{"formula": "Zn5STe4", "sg": "R3m", "xc": "DFT (r2SCAN)", "average electron effective mass [m₀]": 0.17}
{"formula": "triclinic ordered Zn₀.₂₅Cd₀.₇₅Sb₂", "sg": "P1", "xc": "DFT (r2SCAN)", "average electron effective mass [m₀]": 0.16}
{"formula": "cubic As1 Rh1 Ti1", "sg": "F4̄3m", "xc": "PBEsol+SOC", "average electron effective mass [m₀]": 0.59}
{"formula": "rhombohedral B2 Ca1 Ge1 O6", "sg": "R3̄", "xc": "DFT (PBEsol)", "average electron effective mass [m₀]": 1.36}
{"formula": "ScSb2Se3SBr", "sg": "Cm", "xc": "DFT (r2SCAN)", "remark": "doubtful", "average electron effective mass [m₀]": 0.34}
{"formula": "trigonal Pt3 S4 Se2", "sg": "P3m1", "xc": "MGGAC", "average electron effective mass [m₀]": 0.31}
{"formula": "BeCdSSe", "sg": "R3m", "xc": "hybrid DFT (HSE06)", "average electron effective mass [m₀]": 0.20}
{"formula": "tetragonal As4 Be1 Mg1 Si2", "sg": "I4̄", "xc": "DFT-LDA", "average electron effective mass [m₀]": 0.42}
{"formula": "rhombohedral Br6 Li2 Na1 Sb1", "sg": "R3̄", "xc": "DFT (PBEsol)", "average electron effective mass [m₀]": 0.74}
{"formula": "Cd4S2SeTe", "sg": "Amm2", "xc": "DFT (r2SCAN)", "average electron effective mass [m₀]": 0.11}
{"formula": "tetragonal B1 Mg1 N3 Sr2", "sg": "P4/mmm", "xc": "PBEsol+SOC", "average electron effective mass [m₀]": 0.17}
{"formula": "Al4N3P", "sg": "P-43m", "xc": "MVS", "average electron effective mass [m₀]": 0.22}